First-principles data

Q: What does r2SCAN+SOC give for a neutral Te vacancy in MgPd5Te (space group P4/mmm) (28-atom cell)?
A: The electronic density of states near the Fermi level (within about 0.4 eV) is 0.497 states/eV per atom.

Q: What does HSE03 give for RuRhAl12 (space group Amm2)?
A: The electronic density of states near the Fermi level (within about 0.4 eV) is 0.272 states/eV per atom.

Task: estimate the hybrid DFT (HSE06) result for ordered Zr2.5Ti1.5PdAu (space group Imm2).
Answer: electronic density of states near the Fermi level (within about 0.4 eV) 0.508 states/eV per atom and formation energy referenced to the P4/mmm phases of Zr4PdAu and Ti4PdAu 41.21 meV atom⁻¹

Q: What does rVV10 give for Sn replacing Ta (site 2 of 2) in 6R-tantalum disulphide (space group R3m) (site fraction 1/8)?
A: The electronic density of states near the Fermi level (within about 0.4 eV) is 0.469 states/eV per atom.

Task: estimate the hybrid DFT (HSE06) result for Ba2Zn3In2 (space group C2/m).
Answer: electronic density of states near the Fermi level (within about 0.4 eV) 0.591 states/eV per atom

Q: What does HISS give for Sc3GaN (space group Pm-3m)?
A: The electronic density of states near the Fermi level (within about 0.4 eV) is 0.370 states/eV per atom.

Task: estimate the DFT (r2SCAN) result for Al substituting for B (9-fold site) in Ba2Pd5B4 (space group C2/m) (1 in 12).
Answer: electronic density of states near the Fermi level (within about 0.4 eV) 0.296 states/eV per atom

Task: estimate the HSE12 result for Bi replacing Te (site 3 of 4) in TiMo3Te8 (space group Pmm2) (site fraction 1/16).
Answer: electronic density of states near the Fermi level (within about 0.4 eV) 0.183 states/eV per atom

Task: estimate the DFT (PBEsol) result for Br replacing Te in PbTe2 (space group I4/mcm) (site fraction 1/16).
Answer: electronic density of states near the Fermi level (within about 0.4 eV) 0.241 states/eV per atom

Q: What does HISS give for a neutral missing Te atom (site 1 of 4) in Th7Te12 (space group P-6) (cell size N_atoms = 38)?
A: The electronic density of states near the Fermi level (within about 0.4 eV) is 0.224 states/eV per atom.

Q: What does DFT (r2SCAN) give for a neutral Pb interstitial in RuCoPbO6 (space group P312) (cell size N_atoms = 27)?
A: The electronic density of states near the Fermi level (within about 0.4 eV) is 0.260 states/eV per atom, the spin polarization near E_F is -4.57 %, the M_tot per cell is 6.479 μ_B and the largest on-site spin moment is 1.322 μ_B.

Task: estimate the HSE12s result for Pt5S5Se3Te2 (space group P3m1).
Answer: electronic density of states near the Fermi level (within about 0.4 eV) 0.187 states/eV per atom